compound, symmetry, case, functional, remark, result
tetragonal IrRh4, No. 87, -, hybrid DFT (HSE06), -, calculated energy band gap 0.00 eV
In2PdHg2Cl8, C2/m, -, r2SCAN+rVV10, -, average distance from the In site to its 10 nearest neighbors 3.359 Å
tetragonal Nb4Ir4Ga2BiSb, No. 82, +2.25% [110]/[001] shear strain, CHGNet 0.3.0 (machine-learned potential), -, ΔE vs. the undeformed cell 0.548 meV/atom; shear component of the stress tensor 0.418 GPa
orthorhombic CuAg4, No. 71, -, DFT (r2SCAN), -, density 10.16 g cm⁻³; mean distance to the closest neighbouring atom 2.780 Å; unit-cell edge length a 2.877 Å; lattice parameter b 3.893 Å; unit cell dimension c 14.45 Å; average distance from the Cu site to its 12 nearest neighbors 2.805 Å
tetragonal SrCaB4C4, No. 97, -, PET-OMAD-S (machine-learned potential), -, average volume per atom 11.0 Å³ per atom
PbZrO3, Amm2, +0.75% uniaxial strain along [001], DD-r2SCANH, -, calculated energy band gap 4.28 eV
monoclinic ZnSiPSb, No. 9, -, TASK, -, electron effective mass 0.34 mₑ
trigonal TaSn3SSe7, No. 156, -, DFT (LDA), doubtful: it includes the strain energy of another functional's geometry, formation energy from the elements -0.43 eV/atom
hexagonal ZnPbTi4N2, No. 187, -, r2SCAN+rVV10, -, density 7.353 g cm⁻³; mean distance to the closest neighbouring atom 2.288 Å; unit-cell edge length a 3.088 Å; unit cell dimension c 13.46 Å; average distance from the Ti site to its 3 nearest neighbors 2.091 Å
MnIr3O8, R-3m, +1% uniaxial strain along [11-20], DFT (LDA), -, magnetic moment 0.21 μB per atom
tetragonal TiV5W2, No. 139, -, MACE-MPA-0 (machine-learned potential), -, bulk modulus B_0 203 GPa
rhombohedral Ag7Cu, No. 166, -3% equibiaxial strain in (0001), DFT (LDA), -, density of states within about 0.2 eV of the Fermi energy 0.259 states/eV per atom
W2TaSe4Te2, P3m1, -, DFT (LDA), doubtful: it includes the strain energy of another functional's geometry, formation energy from the elements -0.45 eV/atom
rhombohedral MnAl2SnO6, No. 146, -, DFT-PBEsol, -, average volume per atom 10.0 Å³ per atom
orthorhombic CaSi2O5, No. 63, -, DFT-PBEsol, doubtful, harmonic average of the effective mass of holes over crystal directions 1.562 mₑ
Ti4NiAl5, P4/mmm, -, vdW-DF-C09, -, density of states within about 0.2 eV of the Fermi energy 0.723 states/eV per atom